r²SCAN predicts that the (010) facet of ordered Zr₀.₄Ti₀.₆N [Immm, orthorhombic] (d_slab = 8.8 Å) has a specific surface energy of 1.50 J m⁻². GGA-PBEsol gives the (100) facet of CoZrGe [P4/nmm, tetragonal] (d_slab = 3.8 Å) a specific surface energy of 2.24 J m⁻². HISS gives the (001) facet of Ag₂Au₅ [C2/c, monoclinic] (d_slab = 14.9 Å) (remark: doubtful: it includes the strain energy of another functional's geometry) a specific surface energy of 1.01 J m⁻². GGA-PBEsol predicts that the (11-20) facet of InZnCsCl₆ [P312, trigonal] (d_slab = 6.5 Å) has a specific surface energy of 0.07 J m⁻². HSE gives the (001) surface of ZnAs2 [P21/c] (7.8 Å film) a specific surface energy of 0.58 J m⁻². r²SCAN gives the (100) facet of GaSrSb [Pnma, orthorhombic] (d_slab = 12.1 Å) a specific surface energy of 0.82 J m⁻². PET-OMat-S (machine-learned potential) predicts that the (100) facet of Fe₄YSi₂ [P4₂/mnm, tetragonal] (d_slab = 3.5 Å) has a specific surface energy of 2.13 J m⁻². GGA-PBEsol predicts that the (110) facet of GaCa₂Si [Amm2, orthorhombic] (d_slab = 8.9 Å) has a specific surface energy of 0.89 J m⁻². optB88-vdW gives the (110) surface of ZrTi2Nb2N5 [I4mm] (8.7 Å film) (remark: doubtful: it includes the strain energy of another functional's geometry) a specific surface energy of 1.46 J m⁻². HSE predicts that the (100) facet of SrBaSi [Pnma, orthorhombic] (d_slab = 12.6 Å) has a specific surface energy of 0.51 J m⁻². GGA-PBEsol gives the (100) facet of CdCaBaAs₂ [Cmc2₁, orthorhombic] (d_slab = 8.8 Å) a specific surface energy of 0.86 J m⁻². SOGGA predicts that the (001) facet of TiSc₂O₅ [Cmcm, orthorhombic] (d_slab = 10.0 Å) has a specific surface energy of 0.95 J m⁻². HSE gives the (001) facet of Ni₇Nb₂ [C2/m, monoclinic] (d_slab = 5.9 Å) (remark: doubtful: it includes the strain energy of another functional's geometry) a specific surface energy of 2.50 J m⁻². r²SCAN gives the (11-20) surface of AgCu [R-3m] (5.5 Å film) a specific surface energy of 1.21 J m⁻². HISS predicts that the (110) facet of GaZnSc₂ [Fm-3m, cubic] (d_slab = 7.0 Å) (remark: doubtful: it includes the strain energy of another functional's geometry) has a specific surface energy of 1.42 J m⁻². PBEsol+SOC gives the (311) facet of GaPu₃ [Pm-3m, cubic] (d_slab = 5.4 Å) (remark: not the ground state) a specific surface energy of 1.46 J m⁻².